formula  space group  case  method  remark  net magnetic moment μ [Bohr magnetons per atom]  experiment
Ir2BiO6  P-31m  (11-20) surface, film thickness 5.3 Å  PBEsol  not the ground state  0.0  -
NbGe  -  thin (001)-oriented layer, t ≈ 10 Å, outermost Nb atoms replaced with Mn  r2SCAN  -  0.5  -
ZrCo2Al  Pm-3m  -  HSE12s  -  0.6  ZrCo2Al (L2_1, Fm-3m): saturation moment per atom 0.152 μB
ScIrCoIn  F-43m  (110) surface, film thickness 4.4 Å  r2SCAN+rVV10  -  0.4  -
V3CrSe8  R-3m  two-dimensional (2D) nanosheet, 1 layer thick  rVV10  -  0.1  -
Ti2FeCoSb2  R3m  (11-20) surface, 4.1 Å film  r2SCAN  doubtful  0.2  -
TaFeB  P-62m  (10-10) surface, film thickness 15.3 Å  r2SCAN  -  0.2  -
VSn3SSe7  Pm  two-dimensional (2D) nanosheet, 2 layers thick  HISS  -  0.1  -
HfNbMn2  P4/mmm  (110) surface, film thickness 4.3 Å  LDA  -  0.6  -
Eu2CN2Cl2  C2/m  (100) surface, 9.4 Å film  LDA+U  -  2.0  -
Rh4NiSi2  R-3m  (0001) surface, film thickness 13.1 Å  HSE06  -  0.3  -
RuIr2Co2  P-3m1  -  LDA  -  0.6  -
TaFeCoGa  F-43m  -  PBEsol  -  0.3  -
Mn2Pt6Ni  Fmmm  (001) surface, film thickness 5.8 Å  r2SCAN  not the ground state  1.1  -
MnAlSi  P4/nmm  -  r2SCAN  -  0.6  -
LaCoGe2  -  thin (001)-oriented layer, t ≈ 8 Å, outermost Co atoms replaced with Fe  r2SCAN  doubtful  0.3  -
RuCo2Ag  P3m1  -  LDA  -  0.7  -
Fe3Co2PtNi6  Pm  -  r2SCAN  -  1.4  -
AmOCl  P4/nmm  -  HSE06  -  2.0  -
BaAgVTe3  P21/m  (100) surface, film thickness 7.8 Å  WC  -  0.3  -
Rb4NiO4  C2/m  (010) surface, film thickness 12.7 Å  r2SCAN  -  0.2  -
RbMnVBr6  P312  (11-20) surface, film thickness 13.3 Å  HSE06  -  0.8  -
Co3PtPd2  -  thin (100)-oriented layer, film thickness ~11 Å, plane indexed on the ordered lattice, Cu replacing the outermost Pd atoms  HSE06  -  1.2  -
TaRuFeAl  F-43m  (110) surface, film thickness 8.5 Å  r2SCAN+rVV10  -  0.2  -